Crystal & Symmetry & System & Method & Remark & Substitution energy [eV] \\
\hline
Nb$_{5}$Te$_{4}$ & I4/m & Lu$_\text{Nb}$ (7-fold site), 1-in-15 replacement & GGA-PBEsol & - & -1.04 \\
Ru$_{3}$CoRh$_{2}$Al$_{6}$ & Cmmm & Pt$_\text{Co}$, 1-in-4 replacement & SOGGA & - & -1.27 \\
HfZr$_{3}$NbN$_{5}$ & Cm & C$_\text{N}$ (site 5 of 5), 1-in-15 replacement & MACE-MPA-0 (machine-learned potential) & - & 1.02 \\
Cs$_{2}$AgAuCl$_{2}$Br$_{4}$ & I4/mmm & Se$_\text{Cl}$, 1-in-8 replacement & r2SCAN meta-GGA & doubtful & 2.54 \\
Ba2HgSbBi & Cmc21 & Ge substituting for Sb, 1 in 6 & PBEsol+D3 & doubtful: it includes the strain energy of another functional's geometry & 1.21 \\
ScRh$_{3}$Si$_{7}$ & R-3c & In$_\text{Si}$ (9-fold site), 1-in-28 replacement & SevenNet-l3i5 (machine-learned potential) & - & 0.85 \\
Mg$_{4}$In$_{3}$ & P6$_{3}$/m & Pb$_\text{Mg}$ (next to 9 In and 3 Mg), 1-in-16 replacement & mBEEF & doubtful: it includes the strain energy of another functional's geometry & 0.49 \\
In$_{4}$Ga$_{3}$As$_{3}$Sb$_{4}$ & P1 & Se$_\text{As}$ (next to 4 In), 1-in-6 replacement & HSE06 hybrid DFT & doubtful: it includes the strain energy of another functional's geometry & 0.17 \\
spinel Mg$_{2}$VO$_{4}$ & - & P$_\text{O}$, 1-in-16 replacement & GGA-PBEsol & - & 5.74 \\
Bi2Si3O9 & P63/m & Re substituting for Si, 1 in 6 & GGA-PBEsol & doubtful: two programs disagree under PBEsol & 6.91 \\
Ba$_{3}$Sn$_{2}$O$_{7}$ & I4/mmm & Ta$_\text{Sn}$, 1-in-4 replacement & HSE06 hybrid DFT & doubtful: it includes the strain energy of another functional's geometry & -3.18 \\
V$_{6}$Cr$_{7}$ & R-3m & Zr$_\text{V}$ (15-fold site), 1-in-24 replacement & optB88-vdW & doubtful: it includes the strain energy of another functional's geometry & 0.30 \\